Calculated properties

HSE06-D3//r2SCAN+rVV10 gives acetic acid adsorbed on amorphous SiO2 with 2.1 OSiMe3 and 2.1 OH per nm² (coverage 0.69 per nm², reacted: C3H7O2 (with CH3 from the surface, on Si)) (remark: not checked against measurements; one small patch, and a learned potential made the glass; the surface is metastable, as it has a lower form; other products may be lower) an energy change on reactive adsorption of the gas-phase molecule (negative if exothermic) of -1.21 eV. ωB97M-V//r2SCAN+rVV10 gives hexafluorobutadiene adsorbed on hydroxylated monoclinic HfO2(-111), with 2.3 terminal OH, 2.3 bridging OH and 2.3 H2O per nm² (coverage 0.76 per nm², reacted: split into F (on Hf) and C4F5 (on O), 1 C-F bond opened) (remark: not checked against measurements; other products may be lower) an energy change on reactive adsorption of the gas-phase molecule (negative if exothermic) of -2.41 eV. r2SCAN+rVV10 predicts that the B₂H₆ adsorption complex on OH-covered amorphous Al₂O₃, with 7.2 OH groups/nm² (coverage 0.90 per nm², reacted: 1 of its B on 1 O, rearranged, and in the adsorbate 1 B-H bond opened) (remark: not checked against measurements; one small patch, and a learned potential made the glass; the surface is metastable, as it has a lower form; other products may be lower) has an energy change on reactive adsorption of the gas-phase molecule (negative if exothermic) of -0.96 eV. vdW-DF2 predicts that methanol adsorbed on clean Ta(110) (coverage 0.81 per nm², reacted: split into CH3O (on Ta) and H (on Ta), 1 O-H bond opened) (remark: the same calculation in r2SCAN+rVV10 missed its lab check; other products may be lower) has an energy change on reactive adsorption of the gas-phase molecule (negative if exothermic) of -3.02 eV. RPBE-D3//r2SCAN+rVV10 gives NF3 adsorbed on Si(100)-(2×1), with one NH2 and one H on each dimer, and every NH2 on the same side of the row (coverage 0.85 per nm², reacted: split into N (on Si) and 3 × F (on Si), 3 F-N bonds opened) (remark: not checked against measurements; other products may be lower) an energy change on reactive adsorption of the gas-phase molecule (negative if exothermic) of -9.74 eV. rev-vdW-DF2//r2SCAN+rVV10 gives Cl₂ adsorbate on a clean InP(110) substrate (coverage 0.68 per nm², reacted: split into Cl (on In) and Cl (on P), 1 Cl-Cl bond opened) (remark: the same calculation in r2SCAN+rVV10 missed its lab check; other products may be lower) an energy change on reactive adsorption of the gas-phase molecule (negative if exothermic) of -3.12 eV. RPBE-D3//r2SCAN+rVV10 gives β-phase Si₃N₄(0001) with 6.0 NH₂ and 6.0 NH per square nanometre and W(CO)₆ adsorbed on it (coverage 0.67 per nm², reacted: WC6H2NO6 (with NH2 from the surface, on Si)) (remark: not checked against measurements; other products may be lower) an energy change on reactive adsorption of the gas-phase molecule (negative if exothermic) of -0.29 eV. vdW-DF2 gives HI on unpassivated, bare Ru(0001) (coverage 0.99 per nm², reacted: split into I (on Ru) and H (on Ru), 1 I-H bond opened) (remark: the same calculation in r2SCAN+rVV10 missed its lab check; other products may be lower) an energy change on reactive adsorption of the gas-phase molecule (negative if exothermic) of -2.40 eV. vdW-DF2 predicts that O₃ on unpassivated, bare Pd(111) (coverage 0.95 per nm², reacted: split into O2 (on Pd) and O (on Pd), 1 O-O bond opened) (remark: the same calculation in r2SCAN+rVV10 missed its lab check; other products may be lower) has an energy change on reactive adsorption of the gas-phase molecule (negative if exothermic) of -3.59 eV. r2SCAN+rVV10 gives adsorption of NH₂ on Ta-terminated θ-TaN(0001) (bare) (coverage 1.12 per nm², reacted: split into NH (on Ta) and H (on Ta), 1 N-H bond opened) (remark: this method missed its lab check; the surface is metastable, as it has a lower form; other products may be lower) an energy change on reactive adsorption of the gas-phase molecule (negative if exothermic) of -6.61 eV. RPBE gives H2O2 adsorbed on TiN(111), with a full layer of O in the places of the next N (coverage 1.08 per nm², reacted: split into 2 × OH (on Ti), 1 O-O bond opened) (remark: not checked against measurements; an idealized termination; other products may be lower) an energy change on reactive adsorption of the gas-phase molecule (negative if exothermic) of -4.29 eV. r2SCAN+rVV10 gives BuSH adsorbed on bare Co(0001) (coverage 1.19 per nm², reacted: split into C4H9S (on Co) and H (on Co), 1 S-H bond opened) (remark: this method missed its lab check; other products may be lower) an energy change on reactive adsorption of the gas-phase molecule (negative if exothermic) of -2.66 eV.